Compound, Symmetry, System, Theory, Remark, Result
AgAuS2, "C2/m, #12", "(010) surface, t_film = 3.6 Å", DFT (LDA), -, density of states within about 0.2 eV of the Fermi level 0.709 states/eV per atom
ZrSn2S4Se2, "C2/m, #12", -, HSE06+D3, -, calculated band gap 1.33 eV
Cs2Pt3Te4, "Fmmm, #69", "neutral Pt monovacancy (V_Pt) (site 1 of 2), supercell size: 36 atoms, reference: pure elements", MACE-MPA-0 (machine-learned potential), -, formation energy 1.17 eV
AlGa3Te10, Cm, -, DFT (LDA), doubtful: it includes the strain energy of another functional's geometry, energy of mixing from Ga2Te5 and Al2Te5 in the Cmc21 structure 1.016 meV/atom
Sr2MgAg, P4/mmm, -, DFT-r2SCAN, -, lattice constant a 3.939 Å; lattice constant c 8.535 Å; density 3.855 g/cm³; mean distance to the nearest neighbour 3.450 Å; shortest distance between two atoms 3.387 Å
HfVO4, "P21/c, #14", "(010) surface, t_film = 7.7 Å", DFT-PBEsol, -, largest spin moment on one atom 0.665 μB
Hf2Ti6C5, Cm, "neutral Hf vacancy (3-fold site), 26-atom cell", DFT-HSE06, -, density of states within about 0.4 eV of the Fermi level 0.392 states/eV per atom
RhPt2Ge4, "C2/m, #12", "(010) surface, t_film = 6.7 Å", DFT-r2SCAN, -, calculated band gap 0.00 eV
Y2Sc5InN8, "C2/m, #12", -, DFT-HSE06, -, calculated widest gap near the Fermi level 1.368 eV; calculated gap between filled and empty levels 1.368 eV
InSb2Se3, "P-3m1, #164", "Pb-on-Sb substitution (Pb_Sb) (3-fold site), sublattice concentration 1/12", r2SCAN+D3(BJ), -, lattice constant a 4.045 Å; mean distance from the doped site to its 3 nearest neighbours 2.974 Å; change in volume per atom -0.398 %
ordered Hf1.5Ti0.5N, "Amm2, #38", "neutral N monovacancy (V_N) (next to 4 Hf and 2 Ti), 24 atoms/cell", DFT (LDA), -, density of states within about 0.4 eV of the Fermi level 0.559 states/eV per atom
Ba4ScNb3O12, "Im-3m, #229", "neutral Nb monovacancy (V_Nb), 40 atoms/cell", DFT-HSE06, -, density of states within about 0.4 eV of the Fermi level 0.101 states/eV per atom
Ti10Sn7, "P-31m, #162", "Hf-on-Ti substitution (Hf_Ti) (14-fold site), sublattice concentration 1/20", optB88-vdW, doubtful: it includes the strain energy of another functional's geometry, substitution energy -0.04 eV
Cu4Hg2Si2Te7S, P1, -, PET-MAD-S 1.6+D3(BJ) (machine-learned potential), -, volume 26.5 Å³ per atom
SnGeO3, P21/c, "Si substituting for Ge, 1 in 8", rVV10, -, lattice constant a 6.715 Å; lattice constant b 9.031 Å; lattice constant c 5.882 Å; mean distance from the doped site to its 4 nearest neighbours 1.659 Å; change in volume per atom -0.791 %
Ti3Ru3Ir2PtSn3, "Imm2, #44", -, DFT-r2SCAN, -, density 12.20 g/cm³; mean distance to the nearest neighbour 2.727 Å; lattice constant a 4.190 Å; lattice constant b 12.56 Å; lattice constant c 7.153 Å; mean distance from Ir to its 12 nearest neighbours 2.816 Å
CaFe2SiP, "I4mm, #107", -, MGGAC, -, density of states within about 0.2 eV of the Fermi level 0.757 states/eV per atom
Zr2TiPdNi3As4, P1, "neutral H interstitial, 33-atom cell, from the pure elements", PET-OMAD-S (machine-learned potential), -, formation energy 0.32 eV
TiNi2Te3, "P21/m, #11", -, r2SCAN+rVV10, -, lattice constant a 7.339 Å; lattice constant b 3.789 Å; lattice constant c 10.13 Å
CaLa2Cu2O6, "I4/mmm, #139", "(101) surface, t_film = 7.4 Å", DFT-PBEsol, -, work function 4.31 eV
ZrAg2, "I4/mmm, #139", -, r2SCAN+SOC, -, formation energy -0.05 eV per atom
Ru6CoAg, P4/mmm, "Au substituting for Ag, 1 in 4", DFT-r2SCAN, -, density of states within about 0.4 eV of the Fermi level 1.215 states/eV per atom
Ti4NbAl11, "P4mm, #99", "Ta-on-Nb substitution (Ta_Nb), sublattice concentration 1/4", DFT-PBEsol, -, density of states within about 0.4 eV of the Fermi level 0.435 states/eV per atom
SbSeCl, "R-3m, #166", "2D form, 3 ML", DFT (LDA), -, mean electron effective mass 0.18 electron masses
Fe7Ga3, "C2/m, #12", "(100) surface, t_film = 12.7 Å", DFT-r2SCAN, -, density of states within about 0.2 eV of the Fermi level 0.530 states/eV per atom; spin polarisation near the Fermi level -38.07 %; largest spin moment on one atom 2.978 μB
ZrAuZn2, "F-43m, #216", "Ni-on-Zn substitution (Ni_Zn) (next to 4 Au and 4 Zn), sublattice concentration 1/16", AM05, doubtful: it includes the strain energy of another functional's geometry, substitution energy -0.16 eV
TiNiCu2, -, "(010) film, about 8 Å thick (on the ordered crystal's own axes), with Pt for the outermost Cu", DFT-r2SCAN, "doubtful: the cells may differ in a second way, such as a distortion that only some of them made, so their differences needn't come from the stated change", work function 4.75 eV
Rb2Zn3S4, "Ibam, #72", "neutral Zn monovacancy (V_Zn) (site 1 of 2), 36 atoms/cell", r2SCAN+D3(BJ)-ATM, -, calculated widest gap near the Fermi level 2.933 eV; calculated gap between filled and empty levels 0.178 eV
ordered Zr0.2Ti0.8N, "I4/m, #87", "O-on-N substitution (O_N) (next to 5 Ti and 1 Zr), sublattice concentration 1/15", DFT-PBEsol, -, lattice constant a 6.781 Å; lattice constant c 4.306 Å; mean distance from the doped site to its 6 nearest neighbours 2.236 Å; change in volume per atom 0.293 %
Mn2AlSi, "I4/mmm, #139", -, PBEsol+SOC, -, "density of states within about 0.2 eV of the Fermi level 0.556 states/eV per atom; largest spin moment on one atom 2.125 μB; largest orbital moment on one atom, in size 0.022 μB"
Mo3Al8, "C2/m, #12", "Re-on-Mo substitution (Re_Mo) (12-fold site), sublattice concentration 1/9", DFT-HSE06, -, substitution energy 0.82 eV
dipotassium sulfite, "P-3m1, #164", "N-on-O substitution (N_O), sublattice concentration 1/18", DFT-HSE06, doubtful: it includes the strain energy of another functional's geometry, substitution energy 4.50 eV